{"formula": "Mg₈SeTe₇", "sg": "Pmm2, No. 25", "xc": "LDA", "mean atomic volume [A^3/atom]": 32.1}
{"formula": "Ta₅Nb₄", "sg": "Fmmm, No. 69", "case": "uniaxially strained by -2.25% along [010], zero transverse strain", "xc": "optB88-vdW", "density of states N(E) averaged over approximately EF ± 0.2 eV [states/eV per atom]": 1.402}
{"formula": "FeRh₄AuGa₂", "sg": "P4/mmm, No. 123", "case": "biaxial ε∥ = -3%, (001) plane", "xc": "GGA-PBEsol", "mean atomic volume [A^3/atom]": 13.6}
{"formula": "TiMn₂Al", "sg": "P4/mmm, No. 123", "xc": "LDA", "magnetic moment per atom [Bohr magnetons per atom]": 0.72}
{"formula": "Ta₂WVTe₈", "sg": "P3m1, No. 156", "xc": "rev-vdW-DF2", "remark": "doubtful", "magnetic moment per atom [Bohr magnetons per atom]": 0.07}
{"formula": "CuCd₂GaS₄", "sg": "I-42m, No. 121", "case": "-1.5% uniaxial deformation along [001]", "xc": "GGA-PBEsol", "hole effective mass (harmonic mean over directions) [m_e]": 0.395, "strain-induced change in total energy [meV per atom]": 0.674, "uniaxial stress (+ tensile, − compressive) [GPa]": -0.631}
{"formula": "C₄H₁₀Cl₂N₁₀Zn", "sg": "C2/c, No. 15", "case": "at 8 GPa", "xc": "r2SCAN+rVV10", "longest Zn–X distance (X = first-shell neighbor) [angstrom]": 1.957, "relative volume variation [%]": -19.95}
{"formula": "Ti₅Mg₂", "sg": "C2/m, No. 12", "xc": "MACE-MPA-0 (machine-learned potential)", "mean atomic volume [A^3/atom]": 18.3}